Calculated properties

tetragonal Bi4Ca4Cs2KRb in I4mm was studied in DFT (PBEsol), where its electron effective mass equals 0.16 m_0.

Within DFT (PBEsol), hexagonal Co4NiPd in P-6m2 is found to have an a-axis length of 2.534 Å and a lattice constant c of 12.14 Å.